DFT results

When HfCl4 adsorbed on a full inhibitor layer of benzotriazole (bound by benzotriazole → C6H5N3*; 1.9 per nm²) on pristine Ru(0001) (lateral cell area: 1.57 nm²) is calculated with transition-state theory on optB88-vdW//r2SCAN+rVV10 (remark: not checked against measurements; with estimated vibrations), the Arrhenius activation energy for molecular desorption (250 °C) is 2.24 eV, the base-10 logarithm of the rate constant for desorption of the intact molecule in s⁻¹ at 150 °C is -9.1, the base-10 logarithm of the rate constant for desorption of the intact molecule in s⁻¹ at 250 °C is -4.0 and the base-10 logarithm of the rate constant for desorption of the intact molecule in s⁻¹ at 350 °C is -0.5.

When wurtzite-structure AlN with 4.17% of its cation sites occupied by Cr (zero external stress, random alloy modelled by one Al46Cr2N48 SQS, no domain walls) is calculated with r2SCAN (remark: not checked against measurements), the C11 is 374 GPa, the C12 is 162 GPa, the C13 is 112 GPa, the C33 is 359 GPa and the C44 is 119 GPa.

When the fcc Cu(111)/hcp Ti(0001) (4 atomic layers)/fcc Cu(111) stack (films in order from the bottom, supercell of 4/3/4 surface cells, strained ≤ 0.4% to match, close-packed rows of each film at 30° then 30° to those of the film below, lower and upper leads as twin variants) is calculated with LAK + Landauer transport (remark: the same calculation in r2SCAN missed its lab check on sharp joins of pure metals; an idealized interface), the area-specific resistance is 5.56 fΩ m², the mean reflection coefficient for electrons is 86.1 % and the area-normalised Landauer conductance, G/A is 0.1549 ×10¹⁵ S/m².

When the gas-phase dissociation InH(NH2) → In(NH2) + H is calculated with ωB97M-V//ωB97X-D3(BJ) (remark: not checked against measurements), the bond dissociation energy D_0 is 1.09 eV.

When aniline adsorbed on Mo(110), with half a layer of O in threefold hollows (2×1) (1.12 nm² cell) is calculated with transition-state theory on optB88-vdW//r2SCAN+rVV10 (remark: not checked against measurements), the Arrhenius activation energy for molecular desorption (250 °C) is 1.23 eV, the base-10 logarithm of the rate constant for desorption of the intact molecule in s⁻¹ at 150 °C is 3.3, the base-10 logarithm of the rate constant for desorption of the intact molecule in s⁻¹ at 250 °C is 6.1, the base-10 logarithm of the rate constant for desorption of the intact molecule in s⁻¹ at 350 °C is 8.0 and the base-10 logarithm of the rate constant for desorption of the intact molecule in s⁻¹ at 450 °C is 9.3.

When a perovskite-type SrTiO3/SrHfO3 superlattice with (111) interfaces (2 and 2 cation planes in turn, stress-free, space group Pc, pseudocubic axes a ≤ b ≤ c, single domain at 0 K and fixed strain) is calculated with LDA (remark: the same calculation in r2SCAN+rVV10 missed its lab check; omits the quantum motion that keeps real SrTiO3 non-polar), the smallest principal static dielectric constant εs,min is 57.0, the middle eigenvalue of ε_static is 81.1 and the static dielectric constant εs (largest principal component) is 99.3.

When the second transition state in the aqueous oxidation of the Si-H bond of Si(NH2)3-H (a cluster model of hydrogen-rich nitride or polysilazane) by peracetic acid (3 further explicit waters, etchant at 1 mol/L, multistep oxidation; at this point: H-O forms, Si-H breaks and O-O breaks) is calculated with ωB97M-V/SMD//B3LYP-D4, the WBI(Si–H_leaving) is 0.55, the central Si atomic charge (IAO) is 1.58 e and the IAO atomic charge on the departing H atom is -0.16 e.

We ran r2SCAN+rVV10 on a shorted capacitor of tetragonal (P4mm) PbTiO3 (001) between RuO2-ended SrRuO3(001) electrodes (25 cation planes thick, ending in PbO, cubic perovskite SrRuO3 strained to fit the film, abrupt single-domain model, at the interface that the polarization points toward) (remark: not checked against measurements) and found that its Pb(film)–Ru(electrode) contacts per unit interface area is 26.6 per nm², its closest Pb(film)···Ru(electrode) contact is 3.26 angstrom, its average Pb(film)–Ru(electrode) contact distance is 3.26 angstrom, its Pb(film)–Sr(electrode) contacts per unit interface area is 6.6 per nm², its closest Pb(film)···Sr(electrode) contact is 3.85 angstrom and its average Pb(film)–Sr(electrode) contact distance is 3.85 angstrom.

When cyclopentadienyl on RhAl(110) with mixed Al–Rh termination (simulation cell of 1.77 nm² in the surface plane) is calculated with optB88-vdW//rev-vdW-DF2 (remark: not checked against measurements; a forced packing, past saturation), the adlayer formation energy per adsorbate at 4.5/nm², with gaseous CH4 and H2 as reference states is 5.66 eV.

We ran r2SCAN on an O atom (bonded to 2 In and 1 Ga; 3.32 Å from the defect) at an O vacancy holding one H (charge -1; as H on metal; the missing O was bonded to 2 In and 1 Ga; nearest metals Ga at 2.0 Å, In at 2.6 Å, In at 2.9 Å, Ga at 2.9 Å and Zn at 3.3 Å) in InGaZnO4 (amorphous, low density, 5.53 g/cm³) (remark: not checked against measurements; a learned potential made the glass; metals trap two of the electrons, and in HSE06 such forms are almost never as stable as charge +1; without the cell's charged background, about 0.2 eV higher per unit of positive charge; with the core hole its sign may differ) and found that its O 1s XPS binding energy shift (initial-state approximation) referenced to the mean of all O sites in the defect-free film is -0.10 eV and its O 1s binding energy shift in the initial-state approximation, relative to the same atom without the defect is 0.42 eV.

When a surface Ir atom (bonded to 9 Ir, and to N of the adsorbate; 1.0 Å below the adsorbate-free surface's top heavy atom; one of 2 alike) beside intact adsorbed Sn(NMe2)4 on (2×2) phase of fcc-site O on Ir(111) at 1/4 ML coverage (adsorbed at an areal density of 0.98/nm²) is calculated with PBEsol ΔSCF on r2SCAN+rVV10 geometries (remark: its lab check passed, but had no case like this; partly dissociated, with a bond stretched by over 18%), the Ir 4f7/2 core-level binding energy relative to EF (calibrated against one experimental peak) is 60.47 eV and the ΔBE(Ir 4f7/2) vs. the substrate peak is -0.34 eV.

When an unsupported w-AlN(0001) film (P6_3mc, 4 cation layers) (2×2 slab, positive and negative faces covered with OH⁻ and H⁺, respectively, at 3 per 33 Å² each) is calculated with r2SCAN+rVV10 (remark: not checked against measurements), the ⟨M–N⟩ bond length of 4-coordinated N at the positive polar (P⁺) termination is 1.95 angstrom, the average q_Bader of N bound to 4 cations (P+ face) is -2.34 e, the avg. NH–cation bond length (CN 3, positive polar face) is 1.97 angstrom, the Bader charge averaged over NH species bonded to 3 cations at the surface with positive bound charge is -1.59 e, the ⟨M–O⟩ bond length of 3-coordinated O at the positive polar (P⁺) termination is 1.92 angstrom and the average q_Bader of O bound to 3 cations (P+ face) is -1.69 e.